We ran MACE-MPA-0 (machine-learned potential) on Au1 Ca1 Ga6 (space group #123) and found that its elastic stiffness coefficient c<sub>44</sub> is 24.57 GPa, its polycrystalline Poisson's ratio ν (Hill average) is 0.347, its longitudinal wave speed c<sub>L</sub> in a polycrystal is 3.433 km s⁻¹, its shear sound speed (polycrystalline) is 1.663 km s⁻¹ and its Debye temperature Θ<sub>D</sub> from the average sound velocity is 203.2 K.

When Ni1 Pt2 Ru3 (space group #123) ((100)-plane biaxial strain: -0.75%) is calculated with DFT-PBEsol (remark: without LO-TO splitting), the ω<sub>max</sub>(Γ) is 259 cm^-1.

When MgCd2Te3 (space group Cmc21) (-1.5% uniaxial strain along [001]) is calculated with TM, the V/N is 33.8 Å³ per atom.

When K1 Rb1 S1 (space group #131) is calculated with DFT (r2SCAN), the m<sub>e</sub>* is 0.37 m0.

Measurements on unstrained W (β (A15, Cr3Si type), Pm-3n) find a density of 19.1 g/cm³ (pycnometric). We ran DFT (r2SCAN) on β-tungsten ((110)-plane biaxial strain: +1.2%) and found that its volumetric mass density is 18.67 g/cm3, its average nearest-neighbour interatomic distance is 2.604 Å, its shortest W nearest-neighbour distance is 2.529 Å, its first-shell W bond distance (max.) is 3.133 Å and its out-of-plane strain normal to (110) is -1.022 %.

When lanthanum sesquisulfide (space group #148) is calculated with DFT (r2SCAN) (remark: without LO-TO splitting), the ω<sub>max</sub>(Γ) is 307 cm^-1.

We ran DFT (r2SCAN) on ordered Mg<sub>0.75</sub>Cd<sub>0.25</sub>O (space group #12) and found that its V/N is 10.3 Å³ per atom.

We ran v2-sregTM on Mo1 Nb1 W4 (space group #12) (at 6 GPa) and found that its theoretical band gap is 0.00 eV.

We ran DFT (r2SCAN) on YSc2AlN4 (space group R-3m) (at 6 GPa) (remark: without LO-TO splitting) and found that its ω<sub>max</sub>(Γ) is 706 cm^-1.

We ran DFT-PBEsol on Ba2SnS3 (space group P-3m1) and found that its theoretical smallest valence-to-conduction band gap at the same k-point is 1.594 eV.

We ran hybrid DFT (HSE06) on rock-salt barium telluride ((001)-plane biaxial strain: -0.75%) and found that its theoretical smallest valence-to-conduction band gap at the same k-point is 2.719 eV.

We ran MN15 on BaPb3O4 (space group I4mm) (+0.75% uniaxial strain along [100]) and found that its theoretical band gap is 4.21 eV.